First-principles data

clean (110)-oriented NiAl surface, Nb atom (bonded to 5 Cl, and to Ni of the surface) of intact adsorbed NbCl5, coverage 1.08 per nm²; r2SCAN+rVV10; shortest bond length Nb-Cl 2.34 Å; longest bond length Nb-Cl 2.53 Å; bond length Nb-Ni (to the surface) 2.47 Å; height above the adsorbate-free surface's top heavy atom 2.3 Å